| Crystal | Symmetry | System | Method | Remark | Substitution energy [eV] |
|---|---|---|---|---|---|
| V3GaO8 | P1, #1 | substitutional P on the O site (P_O) (site 6 of 8), 1 in 24 | r²SCAN | - | 6.1 |
| MgB7 | C2/m, #12 | substitutional N on the B site (NB) (site 2 of 5), 1 in 56 | LDA | doubtful: it includes the strain energy of another functional's geometry | -0.7 |